DFT results

DFT (r2SCAN) predicts that the V-Nb-Sn compound VNb5Sn2 (P-4m2, No. 115) ((100) in-plane biaxial strain of -0.8%) has a volume of 18.1 Å³/atom.

BEEF-vdW predicts that Ni2Ru2MoTaSi6 (Cm, No. 8) (+2% uniaxial strain parallel to [001]) has a density of states within about 0.4 eV of the Fermi level of 0.430 states/eV per atom, an energy relative to the unstrained cell of 1.268 meV/atom and a uniaxial stress, positive in tension of 1.203 GPa.

r2SCAN0 gives the lanthanum lutetium tantalum oxide LaLu2TaO7 (Cmcm, No. 63) ((001) in-plane biaxial strain of +0.75%) a theoretical band gap of 6.20 eV.

HISS predicts that Mn2FePd9 (P-3m1) (on the lattice of Mn2FeNi9) has a density of states within about 0.4 eV of the Fermi level of 0.319 states/eV per atom, a spin polarisation near the Fermi level of -52.95 % and a largest spin moment on one atom of 4.155 μB.